Simulation summary

reaction Ru(C2H5)Cp(CO)2* → Ru(C2H4)Cp(CO)2* + H* on Ru(0001) precovered with 7.5 NH per nm², 1.59 nm² of surface per periodic cell
functional: r2SCAN+rVV10//rev-vdW-DF2
remark: the same calculation in rev-vdW-DF2 missed its lab check on clean surfaces' barriers
activation energy (E_a) relative to the adsorbed reactant state: 1.00 eV
apparent activation energy relative to the gas-phase reactant: -1.43 eV
ΔΔE_TS (covered − clean, each vs. gas phase): 1.17 eV

BF2(a) → BF(a) + F(a) on the Mo(110) facet
functional: r2SCAN+rVV10//rev-vdW-DF2
remark: the same calculation in rev-vdW-DF2 missed its lab check
activation energy (E_a) relative to the adsorbed reactant state: 0.28 eV

the reaction CHCHCHCCHC* → CCHCHCCHC* + H* on Rh(111)
functional: RPBE//rev-vdW-DF2
activation energy (E_a) relative to the adsorbed reactant state: 0.37 eV